At the PBEsol + Boltzmann transport with a constant relaxation time level, La3Ta2N6 in No. 139 (structure optimized with r2SCAN) (remark: the same calculation in r2SCAN missed its lab check on Hall coefficients for a constant mean free path; so anisotropic that a polycrystal's value can lie far from the mean) shows an ordinary weak-field Hall coefficient at 295 K (negative if electron-like) (field along a) of -7.04 ×10⁻¹⁰ m³/C, an ordinary weak-field Hall coefficient at 295 K (negative if electron-like) (field along c) of -13.1 ×10⁻¹⁰ m³/C and an ordinary weak-field Hall coefficient at 295 K (negative if electron-like) (averaged over directions) of -9.04 ×10⁻¹⁰ m³/C. According to transition-state theory on ωB97M-V//r2SCAN+rVV10, the reaction O-H* + SiH3Cl → O-SiH3* + HCl on a-SiO2 slab with 4.1 surface OH per nm² (1.45 nm² slab cell, gas phase at 10 Pa) (remark: not checked against measurements; one patch of a glass that a learned potential made; the reference surface relaxed to a lower form; the slab has a lower form) has a Arrhenius activation energy of desorption of the gaseous product (250 °C) of 0.28 eV and a log10 of the rate constant of desorption of the gaseous product in s⁻¹ (250 °C) of 12.5. At the optB88-vdW//rev-vdW-DF2 level, Mo((CH3)3CN)2 adsorbed on Mo(110) (remark: the same calculation in rev-vdW-DF2 missed its lab check; a ligand is bound by another atom than usual) shows a formation energy (against Mo(s), CH4(g), NH3(g) and H2(g)) of 2.72 eV. According to r2SCAN+rVV10, Hf(NMe2)4 adsorbed on bare β-Si3N4(0001) (coverage 0.67 per nm², intact) (remark: partly dissociated, with a bond stretched by over 18%; the surface is metastable, as it has a lower form) has a deformation energy of the surface of 2.98 eV, a deformation energy of the adsorbate of 5.48 eV, an interaction energy of the deformed adsorbate and surface of -17.08 eV and a nonlocal dispersion term of the adsorption energy of -1.18 eV. At the HSE06 level, Si replacing Hf (Si_Hf) in baddeleyite-type HfO2 (charge +1, spin 1/2, about C1 symmetry, nucleus: O with 1 Si at 1.79 Å and 2 Hf at 2.39 to 2.51 Å, 2.19 Å from the atom with the most spin) shows a principal ¹⁷O hyperfine value (smallest in size) of 12.3 MHz, a principal ¹⁷O hyperfine value (middle in size) of 12.7 MHz, a principal ¹⁷O hyperfine value (largest in size) of -207 MHz and a core-polarization part of the isotropic ¹⁷O hyperfine coupling of 63.0 MHz. According to HSE06, Ru on Ga's site in wurtzite GaN in P63mc (net spin 1 μB at charge 0 and 2 μB at charge -1, in a metastable form at charge -1) has a mass-weighted displacement ΔQ between the charge states (0/-1) of 1.41 amu^½ Å and a largest displacement of an atom between the charge states (0/-1) of 0.17 Å. At the HISS level, interstitial Mn in diamond-cubic Ge in Fd-3m (net spin 5 μB at charge +2 and 4 μB at charge +1) (remark: such values missed their lab check) shows a vertical emission energy if radiative (electron capture at charge +2) of 0.32 eV, a vertical photoionization energy (electron release from charge +1) of 0.48 eV, a vertical emission energy if radiative (hole capture at charge +1) of 0.58 eV and a vertical photoionization energy (hole release from charge +2) of 0.74 eV. At the r2SCAN on r2SCAN+rVV10 geometries level, a surface N atom (bonded to 2 Al, and to Mo of the adsorbate; 0.2 Å above the adsorbate-free surface's top heavy atom) beside reacted MoO2Cl2 (split into ClMoO2 (on Al and N) and Cl (on Al)) on clean AlN(10-10) (surface concentration Γ = 1.08 nm⁻²) (remark: other products may be lower) shows a Bader charge of N (ground state) of -1.74 e and a Bader charge of N (with the core hole, counting its charge) of -1.43 e. At the r2SCAN ΔSCF on r2SCAN+rVV10 geometries level, a C atom (bonded to 2 H, O and C; one of 4 alike) of intact adsorbed Si(OEt)4 on clean RuAl(110) (surface concentration Γ = 1.00 nm⁻²) (remark: not checked against measurements; at best metastable, as a reacted form is lower) shows a core-level C 1s binding-energy shift (relative to C bonded to 2 H, O and C in gaseous Si(OEt)4, after adding the adsorbate-free surface's work function) of -1.10 eV, an initial-state part of the C 1s shift (relative to C bonded to 2 H, O and C in gaseous Si(OEt)4, after adding the adsorbate-free surface's work function) of 1.18 eV and a final-state (screening) part of the C 1s shift (relative to C bonded to 2 H, O and C in gaseous Si(OEt)4, after adding the adsorbate-free surface's work function) of -2.28 eV. According to transition-state theory on r2SCAN+rVV10, the reaction [C5H7O2]* + HfCp2Cl2 → Cl* + [C5H7O2]Hf(C5H5)2Cl* (HfCp2Cl2 = dichlorobis(cyclopentadienyl)hafnium) at a full inhibitor layer of acetylacetone (enol) (bound by Hacac → C5H7O2* + ½ H2; 2.5 per nm²) on clean (0001) facet of Ru (1.57 nm² slab cell, gas phase at 10 Pa) (remark: not checked against measurements; an unconfirmed saddle; the product can fall back, so it assumes a further step that takes 1 s; with estimated vibrations) has a log10 of the net rate per site in s⁻¹, ignoring competing reactions (150 °C) of -2.2, a log10 of the net rate per site in s⁻¹, ignoring competing reactions (250 °C) of -2.3 and a log10 of the net rate per site in s⁻¹, ignoring competing reactions (350 °C) of -3.6. At the rev-vdW-DF2 level, the band of the antisymmetric Si-H stretch of SiH3 bonded to Si (2 modes per cell) at the reacting site after the step Si2H6(g) → SiH3* + SiH3* (at the two atoms of one dimer (bare Si and bare Ge)) on otherwise H-passivated Si(001)-(2×1) surface (2.4 nm² per periodic cell) (remark: not checked against measurements; the product may have lower forms) shows an infrared intensity (per cell, field normal to the surface) of 13 km/mol. According to ωB97M-V//ωB97X-D3(BJ), gaseous Ni(OAc)⁺ (triplet, cation of: (acetato)nickel) (remark: the singlet is spin-contaminated, so the true gap may differ much) has an electronic energy of the singlet relative to the triplet of 0.25 eV. According to r2SCAN+rVV10, HfCl4 adsorbed on a full inhibitor layer of diethyl sulfide (bound by Et2S → C4H9S* + ½ H2; 2.7 per nm²) on clean (111) facet of Cu (in-plane cell area 1.48 nm²) (remark: the inhibitors move aside, over an unknown barrier) has a shortest distance from the molecule's Cl to the surface's Cu of 2.53 Å, a shortest distance from the molecule's Hf to an inhibitor's S of 2.76 Å, a shortest distance from the molecule's Hf to the surface's Cu of 2.82 Å, a height of the precursor's Hf above the undisturbed layer's top heavy atom of -1.1 Å and a net Bader charge of the adsorbed molecule of -0.32 e. At the r2SCAN ΔSCF on HSE06 geometries level, a Si atom (bonded to 4 Si at 2.27 to 2.37 Å; 2.2 Å into the Si0.75Ge0.25 from the interface) in a stack of relaxed Si0.75Ge0.25(001) capped with SiO2 (remark: atoms' shifts narrowly missed their lab check; one small model of the interface; the alloy is an ordered stand-in; the frozen core made Si's shifts 12% too large in test molecules) shows a core-level Si 2p binding-energy shift (relative to the mean line inside the Si0.75Ge0.25) of -0.44 eV. According to HSE06-D3(BJ)//r2SCAN+rVV10, the reaction HCl(g) → Cl* + H* (dissociative adsorption) at the two atoms of one dimer (bare As and bare As) on clean GaAs(001) with the c(4×4)β reconstruction (dimer at the centre of its block, simulation cell of 1.28 nm²) (remark: r2SCAN+rVV10 missed its lab check on barriers) has an activation barrier (from the adsorbed state) of 0.96 eV, a transition-state energy (relative to the separated reactants) of 0.73 eV, a reverse barrier of 0.19 eV and an overall barrier (largest rise from any state to a later one) of 0.96 eV. At the r2SCAN+rVV10 level, the reaction Ru(cymene)(chd) → Ru(chd)* + cymene* (Ru(cymene)(chd) = (1,3-cyclohexadiene)(p-cymene)ruthenium) on bare C54-TiSi2(001) slab (in-plane cell area 1.57 nm²) (remark: not checked against measurements; other bonds change too; the slab has a lower form) shows a reaction energy (from the separated reactants to the adsorbed products, with the surface annealed) of -3.48 eV.